We ran HSE06 on Cu16Cd7PdSi8Te8S24 in Cm, no. 8 and found that its calculated band gap is 0.72 eV.

When AgF2 in R-3m is calculated with r2SCAN (remark: the magnetic order is undecided), the largest atomic moment is 0.58 μB, the magnetisation is 0.29 T and the lead of parallel spins over the best other order is 4 meV per magnetic atom. Experimentally, AgF2 (orthorhombic, Pbca) has an ordered moment of 0.66 μB (for Ag, 4.2 K).

We ran band alignment in G0W0 (on r²SCAN's bands) on the (001) surface of Bi2O(SeO3)(SeO4) in C2/c and found that its ionisation energy by G0W0 is 9.84 eV and its electron affinity by G0W0 is 5.29 eV.

We ran r2SCAN on a LaCuZn4(10-10) slab in P-6m2, no. 187 and found that its adsorption energy of whole N2 in r2SCAN is -0.73 eV.

We ran r²SCAN, at 300 K with vibrations on Y6Ge4SiTe in Cmcm, no. 63 and found that its volume at 300 K with vibrations by r2SCAN is 23.95 Å³ per atom.

We ran r2SCAN on Ba2RhO4 in I4/mmm, no. 139 and found that its formation energy is -2.15 eV per atom.

When Ta2MnCo3 in R-3m, no. 166 is calculated with r2SCAN (remark: the magnetic order is undecided), the net magnetic moment is 0.61 μB per atom.

We ran r2SCAN on the (10-10) surface of CaAl3 in P63/mmc and found that its surface energy is 0.88 J/m².

We ran r2SCAN on CaLaN3 in Cmcm, no. 63 and found that its volume is 15.5 Å³ per atom.

When Ga(OH)2F in P212121, no. 19 is calculated with vdW-DF3-opt2, the net magnetic moment is 0.00 μB per atom.

We ran r2SCAN on a neutral vacancy on the N sublattice in LiHf2N3 in Immm, no. 71 (μ_N at the N-rich limit) and found that its formation energy is 3.36 eV.

When SrO2 in I4/mmm, no. 139 is calculated with DD-RSH-CAM with spin-orbit coupling, the calculated excess of the least direct gap over the band gap by DD-RSH-CAM is 0.00 eV.